alpha-quartz SiO2 (P3221), interstitial C, net spin 0 μB at charge +2 and 1 μB at charge +1 by HISS (remark: the same atoms are lower as another defect; one charge is never the lowest (negative U); other motions may carry the capture; the carrier changes its orbital on the way; one vibration describes it poorly; such barriers missed their lab check, and real ones can be far lower) -> Marcus barrier height for electron trapping at the defect with charge +2 0.25 eV
wurtzite GaN, zinc–vacancy complex (Zn_Ga–v_N), charge +2, atom: Zn with 3 N at 1.93 to 1.94 Å, part of the defect by DFT (r2SCAN) -> net Bader charge on Zn in the ground state 1.01 e
amorphous InGaZnO4 (cooled at 270 K/ps), O atom (bonded to 1 In, 1 Ga and 2 Zn; to 1 In, 1 Ga and 1 Zn without the defect; 2.52 Å from the defect) at an O vacancy holding one H (charge -1; as H on metal; the missing O was bonded to 1 In, 1 Ga and 1 Zn; nearest metals Zn at 1.6 Å, In at 2.0 Å, Ga at 2.5 Å, Zn at 3.1 Å and Zn at 3.5 Å) by DFT (r2SCAN) (remark: such values missed their lab check; a learned potential made the glass; it may ionize in a larger cell; metals trap two of the electrons, and in HSE06 such forms are almost never as stable as charge +1; includes a lasting rearrangement of the glass) -> NQCC C_Q for ¹⁷O -2.10 MHz, EFG asymmetry parameter η 0.34
MoF6 on a free-standing graphene monolayer, molecular adsorption, coverage 0.77 nm⁻² by r2SCAN+rVV10 -> Bader net charge on the adsorbed molecule or its fragments -0.39 e, adsorbate-induced work function change 1.70 eV, absolute Hirshfeld spin moment of the adsorbate 0.37 μB
Mg4Rh7P6 (Im-3m), r2SCAN structure by LAK -> ρ₀ × λ, isotropic constant electron mean free path 31.2 ×10⁻¹⁶ Ω m²
diamond cubic Si (Fd-3m), Bi on Si's site next to interstitial Cl, charge 0, C1 but nearly Cs symmetry, local vibrational mode: the only one, mostly of atoms other than the defect's Cl by RPBE at r2SCAN's lattice (remark: may depend on the cell's size and k-points) -> vibrational frequency in the harmonic approximation 526 cm⁻¹
a-In2O3, In atom (neighbours O at 2.10, 2.15, 2.20, 2.21, 2.22 and 2.23 Å; nearest metal In at 3.20 Å; 2.76 Å from the defect) at interstitial H (charge +1; as a hydroxyl; nearest metals In at 2.5 Å, In at 2.5 Å, In at 2.6 Å, In at 2.7 Å and In at 2.8 Å) by HSE06 ΔSCF on r2SCAN geometries (remark: not checked against measurements; a learned potential made the glass; without the cell's charged background, about 0.2 eV higher per unit of positive charge) -> In 3d XPS binding energy shift vs. the mean over In atoms in the defect-free film -0.14 eV
β-Si3N4(0001) with 6.0 Si-H and 6.0 NH per nm², band of the Si-H stretch of SiH bonded to three N (9 modes per cell), 1.5 nm² cell by r2SCAN+rVV10 (remark: such values missed their lab check in r2SCAN+rVV10) -> minimum harmonic wavenumber among the band's modes 2215 cm⁻¹, harmonic frequency ω of the band's highest-frequency mode 2226 cm⁻¹, band position in the harmonic approximation with the electric vector perpendicular to the surface 2226 cm⁻¹, harmonic vibrational wavenumber for polarisation in the surface plane 2216 cm⁻¹
B4 ZnO, manganese substitutional on zinc (Mn_Zn), lowest-energy structure taken separately for each charge by hybrid DFT (HSE06) (remark: not checked against measurements) -> hydrostatic strain-induced shift in formation energy for charge state q = +2 at ΔV/V = -1.5%, with E_F at the valence band maximum 75 meV, hydrostatic strain-induced shift in formation energy for charge state q = +2 at ΔV/V = +1.5%, with E_F at the valence band maximum -78 meV, E_form(ε_biax = -2%) − E_form(ε_biax = 0), (001) plane, q = +2, E_F = E_V 211 meV, E_form(ε_biax = +2%) − E_form(ε_biax = 0), (001) plane, q = +2, E_F = E_V -240 meV, change in defect formation energy at -1% strain under uniaxial stress along [100] for charge state +2, most favorable orientation, Fermi level at the VBM 45 meV, change in defect formation energy at +1% strain under uniaxial stress along [100] for charge state +2, most favorable orientation, Fermi level at the VBM -27 meV
substrate-free ZrO2 film with a thickness of 8 cation layers, cut parallel to the (011) plane of the polar Pca21 crystal, polarized along c, with OH⁻ and H⁺ bound to the positive and negative surfaces respectively, each at a coverage of 1 per 38 Å² by HSE06 on r2SCAN+rVV10 geometries (remark: not checked against measurements; rough, as the bare film leaves this phase) -> ΔE_rxn per pair of charges added to the faces (clean-slab reference, H2O consumed, exothermic if negative) -0.554 eV
Si dangling bond (backed by two Si and one O) with added H near the interface of HfO2/SiO2 on Si(001), at a depth of 0.5 Å in Si, measured from interface 4 between its lower (001) face and SiO2 by DFT (r2SCAN) (remark: one site in one model; this method missed its lab check) -> silicon-hydrogen bond length, charge state 0 1.488 Å, harmonic Si-H stretching-mode wavenumber (q = 0) 2178 cm⁻¹, anharmonic Si-H stretch wavenumber, charge state 0 2108 cm⁻¹, harmonic Si-D stretching-mode wavenumber in the 0 charge state 1567 cm⁻¹, anharmonic Si-D stretching frequency, charge state 0 1531 cm⁻¹
N_O defect in a-In-Ga-Zn-O with a cation ratio of In:Ga:Zn = 2:3:1, per-site values, averaged by DFT (r2SCAN) (remark: a learned potential made the glass; not checked against measurements, and a related check on crystals missed) -> transition level (+1/−1) above E_v 0.69 eV
bulk InF3 (R-3c), etch reaction InF3(s) + 3 H2(g) → InH3(g) + 3 HF(g) by ωB97M-V//r2SCAN+rVV10 (remark: only r2SCAN+rVV10 has a lab check's verdict) -> energy of the overall reaction per atom removed 4.48 eV
a-Ga-Zn-O (Ga:Zn = 5:1) containing an O_i defect, at a site where it rests at charge 0 as a peroxide ion, with O bonded to Ga at 1.82 Å, and O bonded to Zn at 1.92 Å, Ga at 1.92 Å, Fermi level at the conduction band minimum, against ½O2 by DD-PBE0 (remark: a learned potential made the glass; not checked against measurements, and a related check on crystals missed; a single hole may be bound too weakly; one site in one model) -> E^f (q = -1) -0.70 eV
amorphous In-Zn-O with In:Zn = 1:5, Zn atom (bonded to 4 O; 2.52 Å from the defect) at interstitial H (charge -1; as a hydroxyl; nearest metals Zn at 2.4 Å, Zn at 2.5 Å, In at 2.6 Å, Zn at 2.7 Å and In at 2.9 Å) by LAK on r2SCAN geometries (remark: such values missed their lab check; a learned potential made the glass; it may ionize in a larger cell; metals trap two of the electrons, and in HSE06 such forms are almost never as stable as charge +1) -> ⁶⁷Zn quadrupolar coupling constant C_Q 23.5 MHz
SiI3* on Si-terminated t-MoSi2(112) by RPBE//rev-vdW-DF2 (remark: the same calculation in rev-vdW-DF2 missed its lab check) -> ΔE_f (vs. HI(g), SiH4(g), H2(g)) -2.41 eV
clean Ru(0001), reaction Ru(EtCp)2 → C14H17Ru* + H* (by C-H scission; Ru(EtCp)2 = bis(ethylcyclopentadienyl)ruthenium) at a full inhibitor layer of bis(dimethylamino)dimethylsilane (bound by SiMe2(NMe2)2 → SiC6H17N2* + ½ H2; 1.9 per nm²), less one molecule per cell,, surface cell area 1.57 nm² by r2SCAN+rVV10 (remark: not checked against measurements) -> adsorbed-product state energy with respect to the isolated reactants -1.04 eV
H_O (one H on an O site) in amorphous In-Ga-Zn oxide with In:Ga:Zn = 1:1:4, per-site values, averaged by HISS (remark: a learned potential made the glass; not checked against measurements; some of its traps are shallow in r2SCAN, and may ionise in a larger cell) -> transition level (+1/−1) below E_c -0.43 eV, +1/-1 defect level depth below the conduction band edge (positive = below E_C), after any hop to a lower-energy site in each charge state -0.47 eV
bare W(110) vs. AlN(0001) with every outermost Al atom capped, NH2:NH3 = 3:1, initial uptake of tetrakis(dimethylamido)hafnium after the inhibitor 3-hexyne (100 Pa; a full layer wherever it stays), partial pressure of the precursor: 10 Pa by transition-state theory on rev-vdW-DF2//r2SCAN+rVV10 (no better than guessing on published processes) (remark: this method missed its lab check on sticking probabilities; first steps on ideal surfaces, not a film's selectivity; this approach missed its lab check on selectivity; uptake on W(110) is rough) -> log10 uptake rate on W(110) minus log10 uptake rate on AlN at 150 °C -12.3, log10 uptake rate on W(110) minus log10 uptake rate on AlN at 250 °C -10.4, log10 uptake rate on W(110) minus log10 uptake rate on AlN at 350 °C -9.1
amorphous Ga-Zn-O with Ga:Zn = 1:1, O atom (of a hydroxyl; neighbours Ga at 1.97 Å (which has 5 O), Zn at 2.04 Å (5 O); H at 0.974 Å; 0.97 Å from the defect) at interstitial H (charge -1; as a hydroxyl; nearest metals Ga at 2.4 Å, Zn at 2.4 Å, Ga at 2.7 Å, Ga at 2.8 Å and Ga at 2.8 Å) by r2SCAN ΔSCF (remark: a learned potential made the glass; metals trap two of the electrons, and in HSE06 such forms are almost never as stable as charge +1; includes a lasting rearrangement of the glass; without the cell's charged background, about 0.2 eV higher per unit of positive charge) -> O 1s XPS binding energy shift vs. the mean over O atoms in the defect-free film 0.68 eV
clean Cu(111), reaction Ru(EtCp)2 → Ru(EtCp)* + EtCp* (Ru(EtCp)2 = bis(ethylcyclopentadienyl)ruthenium) at a full inhibitor layer of trichloro(propyl)silane (bound by Si(nPr)Cl3 → SiC3H7Cl2* + Cl*; 2.0 per nm²), less one molecule per cell,, surface cell area 1.48 nm² by r2SCAN+rVV10 (remark: not checked against measurements; the inhibitors move aside, over an unknown barrier) -> adsorbed-product state energy with respect to the isolated reactants -0.58 eV
bare Rh(111), C atom (in CO; bonded to O, and to 3 Rh of the surface) of the adsorbed product of the step Ru(dmbd)(CO)3 → Ru(dmbd)(CO)2* + CO* (dmbd = 2,3-dimethylbutadiene), coverage 1.01 per nm² by PBEsol ΔSCF on r2SCAN+rVV10 geometries (remark: its lab check passed, but had no case like this; the product may have lower forms) -> BE(C 1s) relative to the Fermi edge with single-line experimental calibration 285.41 eV
excess Cu atom in non-crystalline Y2O3, averaged over cells with only the lowest-energy site of each counted by DD-PBE0 on r2SCAN geometries (remark: not checked against measurements; a learned potential made the glass; charge or spin leaves the guest in some cells) -> transition level (+1/−1) above E_v 4.58 eV
Ir (Fm-3m), isolated [100] wire in vacuum, 1.68 nm in diameter,, longitudinal transport at 300 K, 60 atoms per period by PBEsol on rescaled r2SCAN geometries (remark: not checked against measurements; the k-mesh may miscount a channel) -> ballistic conductance 22.7 G₀, area-specific ballistic conductance G_bal/A 0.796 ×10¹⁵ S/m², conductance per unit cross section relative to bulk in the ballistic limit 0.387, conductivity relative to bulk at the same constant relaxation time 0.190
reaction Al(CH3)2Cl* → Al(CH3)Cl* + CH3* on Al/Co-terminated CoAl(110) precovered with 1.9 (EtCp) per nm², supercell area of 1.6 nm² by rev-vdW-DF2 (remark: this method missed its lab check on clean surfaces' barriers; the program warned about an electronic state; it may split as it lands) -> activation energy (E_a) relative to the adsorbed reactant state 0.36 eV
diamond-cubic Ge, mercury on a lattice site (Hg_Ge), at the measured lattice, charge -2, atom: Ge with 3 Ge at 2.42 to 2.43 Å and 1 Hg at 2.50 Å, 2.5 Å from the defect by r2SCAN ΔSCF (remark: such values missed their lab check; one k-point can split like atoms by about 0.3 eV) -> E_B(Ge 2p) − E_B(Ge 2p, perfect crystal) -0.95 eV, Ge 2p initial-state CLS vs. defect-free bulk -0.92 eV, ΔE_B(Ge 2p) due to final-state effects (vs. the pristine host) -0.03 eV
Si-terminated PtSi(011) bearing a SiF adlayer (axes b < a < c), supercell area of 1.58 nm² by rev-vdW-DF2 (remark: not checked against measurements; lies above a mixture of thinner and denser layers in rev-vdW-DF2) -> ΔE_f per adsorbate at θ = 5.1 nm⁻² (ref. HF(g), SiH4(g), H2(g)) -1.52 eV
F loss from ZnHF⁺ to give ZnH⁺ in the gas phase by ωB97M-V//ωB97X-D3(BJ) (remark: not checked against measurements) -> dissociation energy (T = 0 K) 1.04 eV
Si2 Ti1 (Fddd), N atoms randomly occupying interstitial sites, c = 11.9/100 per lattice site, no phonons, direction-averaged by r2SCAN + Kubo-Greenwood on PBEsol geometries (remark: not checked against measurements; a cell changed shape, which a film might not allow) -> electrical resistivity in the T → 0 limit 165 μΩ·cm, specific residual resistivity of the defects ρ_0/c 14 μΩ cm per % of sites
L12 TiRh3, relaxed using the r2SCAN functional by DFT (PBEsol) -> Fermi velocity averaged over the Fermi surface 5.22 ×10⁵ m/s
the gas-phase reaction Rh(thd)(C2H4)2 → Rh(thd)(C2H4) + C2H4, thd: 2,2,6,6-tetramethyl-3,5-heptanedionato by r2SCAN-D4//PBE0-D3(BJ) (remark: not checked against measurements) -> bond dissociation enthalpy at 298 K 190.7 kJ/mol
Cd1 P1 Pd5 (P4/mmm) by DFT (r2SCAN) -> cell length a 3.937 Å, c-axis lattice parameter 6.993 Å